interstitial O at the coincidence interface of Si-terminated CoSi2(111) with β-Si3N4(0001) (one solute atom per 0.49 nm², matched at 4:1 surface cells, rotated by 0°, Si3N4 strained by -1.2% and -1.2%) was studied in RPBE (remark: not checked against measurements; an idealized interface, with no sites tried inside the Si3N4), where its E$_{seg}$ at the most stable site, relative to a bulk CoSi$_{2}$ interstitial site (negative = bound) equals -2.17 eV.

An F atom (bonded to Ge, and to Cu of the surface; F-Ge 1.82 Å, F-surface Cu 2.11 Å) of intact adsorbed GeF4 on pristine Cu(111) (adsorbed at a surface density of 1.14 × 10¹⁴ per cm²) was studied in RPBE ΔSCF on r2SCAN+rVV10 geometries (remark: its lab check passed, but had no case like this; at best metastable, as a reacted form is lower), where its F 1s core-level binding energy relative to E$_{F}$ (calibrated against one experimental peak) equals 683.82 eV.

Within RPBE//r2SCAN+rVV10, the reaction PH3(g) → PH2* + H* (dissociative adsorption; PH2 goes to the Si atom and H to the Ga atom) at the two atoms of one dimer (bare Si and bare Ga) on clean (001) surface of silicon with 2×1 periodicity (periodic surface cell, 2.36 nm²) (remark: not checked against measurements) is found to have a reaction energy from separated reactants to product of -0.89 eV.

Hf5ZnSb3 (P63/mcm) (r2SCAN structure) was studied in r2SCAN+SOC + Boltzmann transport with a constant relaxation time (remark: the same calculation in r2SCAN missed its lab check on Hall coefficients for a constant mean free path), where its normal Hall coefficient at 295 K (low field along a, negative for n-type conduction) equals 7.84 ×10⁻¹⁰ m³/C, its low-field ordinary R$_{H}$ (295 K, H ∥ c) equals -22.0 ×10⁻¹⁰ m³/C and its ordinary Hall effect (OHE) coefficient averaged over orientations at 295 K (weak field, negative for electrons) equals -2.10 ×10⁻¹⁰ m³/C.

Within binary-encounter-Bethe (BEB) theory on Hartree-Fock orbitals with an ωB97M-V threshold, gaseous PF2 (name: phosphorus difluoride) (remark: not checked against measurements) is found to have a 70 eV total electron ionisation (EI) cross-section of 4.54 Å², a 100 eV total electron ionisation (EI) cross-section of 4.70 Å², a 200 eV total electron ionisation (EI) cross-section of 4.10 Å², a 500 eV total electron ionisation (EI) cross-section of 2.62 Å² and a 1000 eV total electron ionisation (EI) cross-section of 1.64 Å².

the [Cu(C$_{2}$H$_{4}$NO$_{2}$)(OH)]⁻ anion in water (linear, singlet, ligand bound by 1 amine N; ligand, in any protonation state: glycinate) was studied in ωB97M-V/SMD//B3LYP-D4 with 12 explicit outer waters, where its total charge on the outer waters from IAO population analysis equals -0.47 e.

nitrogen incorporated in place of oxygen in an amorphous In-Zn-O network (In-to-Zn ratio of 1 to 3) (O site with Zn–O = 2.02 Å and In–O = 2.11, 2.11, 2.45 Å before defect formation) was studied in HSE06 (relaxed in HSE06) (remark: a learned potential made the glass; not checked against measurements, and a related check on crystals missed; one site in one model), where its effective correlation energy U equals 0.21 eV.

Within PBE0-D3(BJ), the gas-phase reaction Bi(OEt)3 + H2O → Bi(OH)(OEt)2 + EtOH (remark: not checked against measurements; the barrier from the reactants' complex may be much higher) is found to have a ΔH^‡ at 298 K for one step, referenced to isolated reactants of 7.5 kJ mol⁻¹ and an entropy of activation at 298 K and 1 bar (elementary step, from separated reactants) of -167 J/(mol K).

Within r2SCAN, a free-standing (111) slab, 3.06 nm thick, of titanium mononitride (Fm$\bar{3}$m) (25-layer slab, Ti-terminated on both sides) (remark: magnetic here, unlike the bulk, perhaps spuriously) is found to have a relaxed interlayer distance between layers 1 and 2 from the top of 1.125 Å, a relaxed interlayer distance between layers 2 and 3 from the top of 1.221 Å and a relaxed interlayer distance between layers 3 and 4 from the top of 1.249 Å.

Interstitial Tc in diamond cubic Si (Fd-3m) (charge -1, spin 1, about Td symmetry, nucleus: Si with 4 Si at 2.35 to 2.36 Å, 8.17 Å from the atom with the most spin, mean of 12 alike) was studied in DD-PBE0 on HSE06 geometries (remark: sensitive to the k-mesh), where its net spin within the atom's Voronoi cell equals 0.006 electrons.

Within LAK on r2SCAN geometries, a Zn atom (neighbours O at 1.92, 1.97, 2.00 and 2.18 Å; H at 1.72 Å; nearest metal Zn at 2.95 Å; 1.72 Å from the defect) at interstitial H (charge 0; as H on metal; nearest metals Zn at 1.7 Å, Zn at 1.8 Å, In at 2.4 Å, Zn at 3.2 Å and In at 3.3 Å) in amorphous In-Zn oxide (In:Zn = 1:1) (remark: a learned potential made the glass; the structure isn't a minimum in HSE06; the isotropic part lacks core polarization; this form is never the stable one in HSE06) is found to have a ⁶⁷Zn isotropic hf coupling of -37.4 MHz, a smallest-magnitude principal value of the ⁶⁷Zn hyperfine tensor of -26.1 MHz, a ⁶⁷Zn hyperfine tensor eigenvalue of second-largest magnitude of -30.8 MHz and a largest-magnitude principal value of the ⁶⁷Zn hyperfine tensor of -55.3 MHz.

the gas-phase dissociative ionization e⁻ + AlMe2(iBu) → AlMe2 + iBu⁺ (rearranged) + 2 e⁻ was studied in ωB97M-V//ωB97X-D3(BJ) (remark: not checked against measurements), where its thermochemical reaction threshold ΔE(0 K) equals 9.81 eV.

Within r2SCAN+rVV10, one Al atom on defect-free freestanding single-layer 1T-ZrS$_{2}$ (where the adatom comes to rest) (remark: this method missed its lab check) is found to have an atom-to-midplane distance of the sheet of 2.59 Å.

Mo_3 cluster on monolayer WSe$_{2}$ (most stable isomer not lying flat on the surface) was studied in r2SCAN+rVV10, where its shortest Mo-Mo distance in the cluster equals 2.08 Å, its minimum distance to surface Se atoms equals 2.50 Å, its overall charge state of the cluster from Bader charge analysis equals 0.62 e, its sum of the Hirshfeld spin moments of the cluster atoms equals 1.2 μB and its E$_{adh}$, frozen free-cluster reference (positive = bound) equals 2.46 eV.

A Mo atom (bonded to 6 C) of intact adsorbed Mo(CO)6 on bare, distorted (100) surface of cubic TaN (adsorbed at a surface density of 0.65 × 10¹⁴ per cm²) was studied in PBEsol ΔSCF on r2SCAN+rVV10 geometries (remark: its lab check passed, but had no case like this; the thin slab distorts; the surface is metastable, as it has a lower form; the slab is probably too thin, so it may be 0.4 eV off; its calibration, in a metal, may not carry over; less sure for a transition metal in a compound), where its Mo 3d5/2 core-level binding energy relative to E$_{F}$ (calibrated against one experimental peak) equals 228.06 eV.

An O atom (bonded to 2 In, 1 Ga and 1 Zn; 3.46 Å from the defect) at an O vacancy (charge +2; the missing O was bonded to 1 In and 2 Ga; nearest metals In at 2.1 Å, Ga at 2.6 Å, Ga at 2.7 Å, Zn at 3.2 Å and In at 3.3 Å) in amorphous In-Ga-Zn oxide (In:Ga:Zn = 2:1:1) was studied in r2SCAN (remark: not checked against measurements; a learned potential made the glass; without the cell's charged background, about 0.2 eV higher per unit of positive charge; with the core hole its sign may differ), where its initial-state contribution to the O 1s binding energy shift from the average over O atoms in the defect-free film equals 0.12 eV and its O 1s binding energy shift in the initial-state approximation, relative to the same atom without the defect equals 0.22 eV.

Within r2SCAN+rVV10 on r2SCAN geometries, an extra Cu atom in amorphous Si4O5N2 (charge 0, mean over cells) (remark: not checked against measurements; a learned potential made the glass; charge or spin leaves the guest in some cells; a lower path may be missing) is found to have a barrier to diffuse 10 Å from its lowest-energy site of 2.41 eV.

a wurtzite AlN(0001) thin-film capacitor with its top and bottom Pt(111) electrodes shorted together (film thickness 8 cation planes, face-centered cubic platinum strained in-plane to match the film, atomically sharp interfaces, single-domain state) was studied in TASK on r2SCAN+rVV10 geometries (remark: not checked against measurements; an electrode reconstructed), where its electric field in the film perpendicular to the interfaces (positive in the polarisation direction) equals 0.0 MV/cm.

Within a collision-limit estimate on ωB97M(2)//PBE0-D3(BJ), the gas-phase reaction Co(CO)4 → Co(CO)3 + CO (remark: not checked against measurements; far from the other functionals) is found to have a log10 of the upper limit to the high-pressure-limit rate constant (s⁻¹) at 200 °C of -3.7, a log10 of the upper limit to the high-pressure-limit rate constant (s⁻¹) at 300 °C of 0.1 and a log10 of the upper limit to the high-pressure-limit rate constant (s⁻¹) at 400 °C of 2.7.

Within ωB97X-D3(BJ), the gas-phase reaction HCl + cyclo[OSiH2OSiH2OSiH2OSiH2] → HOSiH2OSiH2OSiH2OSiH2Cl (second reactant: a molecular model of a siloxane ring of four Si; surface modeled: silica) is found to have a ΔS‡(298 K, 1 bar) relative to separated reactants on the singlet surface of -146.6 J/(mol K) and a ZPE correction to the singlet barrier height measured from the isolated reactants of 8.9 kJ mol⁻¹.

An O atom (bonded to 2 In and 2 Zn at 1.91 to 2.31 Å) in amorphous InGaZnO4 (cooled at 270 K/ps) (defect-free, quenched sample 7) was studied in LAK on r2SCAN geometries (remark: such values missed their lab check; a learned potential made the glass), where its ¹⁷O quadrupole coupling constant (C_Q) equals -3.11 MHz.

polar Pca2₁ orthorhombic HfO$_{2}$ (coherent with the (001) plane of the polar phase at 0% biaxial strain, in its own most stable orientation) was studied in LDA (remark: not checked against measurements), where its relative energy with respect to the ferroelectric Pca2_1 film equals 0.0 meV per formula unit.

an unsupported (001) nanosheet comprising 12 cationic layers of m-ZrO$_{2}$ (P21/c) (pristine surface) was studied in one-shot HSE06 on r2SCAN+rVV10 orbitals and geometries (remark: this method missed its lab check; the k-mesh can miss a band edge), where its E$_{vac}$ − E$_{VBM}$(bulk) averaged over both surfaces equals 8.30 eV.

Within PBE0-D3(BJ)//ωB97X-D3(BJ), the splitting of a free GeI$_{4}$ molecule into neutral GeI$_{3}$ and I fragments (remark: not checked against measurements) is found to have a BDE(0 K) of 2.28 eV.

Within r2SCAN+rVV10, CF$_{2}$/α-cristobalite SiO$_{2}$(101), surface groups: 2.4 OSiMe3 nm⁻² + 2.4 OH nm⁻² (not dissociated, surface concentration 0.61E14 cm-2) (remark: one of several forms of this termination; at best metastable, as a reacted form is lower in r2SCAN+rVV10) is found to have a net Bader charge of the adsorbate of 0.02 e and an E$_{vac}$(after adsorption) − E$_{vac}$(before adsorption) of -0.10 eV.

MoCl5 adsorbed on a full inhibitor layer of butanethiol (bound by BuSH + OH* → C4H9S* + H2O; 5.6 per nm²) on Cu$_{2}$O(100) with 5.6×10¹⁴ cm⁻² bridging OH (copper native oxide model) (1.43 nm² surface unit cell, gas-phase pressure of 10 Pa) was studied in transition-state theory on optB88-vdW//r2SCAN+rVV10 (remark: not checked against measurements; the adsorbed precursor is ionized, so this holds only at about one per cell; with estimated vibrations), where its log₁₀ of the equilibrium fractional surface coverage of the undissociated molecule at 400 °C, reactions excluded equals -6.2.

Within r2SCAN+rVV10//rev-vdW-DF2, CH$_{3}$CH$_{2}$OH(a) → CH$_{2}$CH$_{2}$OH(a) + H(a) on the Mo(110) surface with a preadsorbed bromine density of 5.3 atoms/nm² (cell cross-section 1.12 nm^2) (remark: the same calculation in rev-vdW-DF2 missed its lab check on clean surfaces' barriers; the layer rearranges into a higher form than its reference, and a lower one may exist) is found to have a barrier height from the adsorbed reactant to the transition state of 1.01 eV and a transition-state energy relative to the separately adsorbed products of 1.12 eV.

Within binary-encounter-Bethe (BEB) theory on Hartree-Fock orbitals with an ωB97M-V threshold, gaseous NiF3 (name: nickel trifluoride) (remark: not checked against measurements; its ionization threshold is unsure; Hartree-Fock's electronic state may differ from DFT's) is found to have a 200 eV total electron ionisation (EI) cross-section of 5.12 Å², a 500 eV total electron ionisation (EI) cross-section of 3.60 Å² and a 1000 eV total electron ionisation (EI) cross-section of 2.37 Å².

Within LDA, wurtzite Al0.75Sc0.25N with Hf on 4.17% of the cation sites and C on 4.17% of the anion sites (stress-free, one quasi-random Al34Sc12Hf2C2N46 cell) (remark: the same calculation in r2SCAN+rVV10 missed its lab check) is found to have an ordinary component of the high-frequency dielectric tensor, E ⊥ c of 5.39 and an ε∞ (E ∥ c) of 5.81.

Within ωB97M-V//ωB97X-D3(BJ), the gas-phase dissociative ionization e⁻ + ScCl3(SMe2) → ScCl2(SMe2)⁺ + Cl + 2 e⁻ (remark: not checked against measurements) is found to have a thermochemical reaction threshold ΔE(0 K) of 11.35 eV.

Within r2SCAN with semicore states, an In atom (bonded to 6 O at 2.11 to 2.41 Å) in amorphous In-Ga-Zn oxide (In:Ga:Zn = 1:2:1) (defect-free, quenched sample 4) (remark: such values missed their lab check, which had only other elements; a learned potential made the glass) is found to have a C_Q (e²qQ/h) of ¹¹⁵In of 143 MHz.

gaseous Ag(dmae) (name: (2-dimethylaminoethoxo)silver) was studied in PBE0-D3(BJ)//ωB97X-D3(BJ) (remark: not checked against measurements), where its ionization energy without geometry relaxation equals 7.28 eV, its adiabatic ionization energy equals 7.08 eV, its electron affinity (vertical) equals 0.63 eV, its adiabatic electron affinity (rearranged anion) equals 0.97 eV and its vertical detachment energy of the isomerized anion equals 1.45 eV.